DFT results

formula & method & remark & result \\
\hline
rhombohedral CaUO4(01-12) covered by GaSe(0001) [P-6m2] & r2SCAN+rVV10 with HSE06 band edges & - & valence offset (film less substrate) 1.72 eV; conduction offset (film less substrate) -0.0888 eV \\
trigonal ThCu2P2(0001) grown on cubic GaAs(111)B & r2SCAN+rVV10 & - & work of separation 1.34 J/m²; shortest distance across 2.39 Å; interface dipole -0.0640 eV \\
tetragonal CrO2(101) grown on tetragonal Ga2Te5(121) & r2SCAN+rVV10 & - & shortest distance across 1.86 Å; interface dipole 0.489 eV \\
bilayer with BN on top of Cu2WS4 & r2SCAN+rVV10 & - & binding energy 13.4 meV/Å²; spacing 3.31 Å; interface dipole -0.112 eV \\
tetragonal CuGaTe2(110) covered by monoclinic TiS3(001) & r2SCAN+rVV10 with HSE06 band edges & - & valence offset (film less substrate) -0.706 eV; conduction offset (film less substrate) -0.820 eV \\
cubic AlP(110) covered by rhombohedral RbNdS2(10-11) & r2SCAN+rVV10 with HSE06 band edges & 4f levels left out & valence offset (film less substrate) -0.225 eV; conduction offset (film less substrate) 0.585 eV \\
monoclinic Gd3BiO3(100) covered by tetragonal LaCuOS(001), coincidence cell 2 & r2SCAN+rVV10 with HSE06 band edges & 4f levels left out & valence offset (film less substrate) -2.57 eV; conduction offset (film less substrate) -0.337 eV \\
Be(0001) on a La2O3(0001) substrate & r2SCAN+rVV10 & - & spacing 2.22 Å \\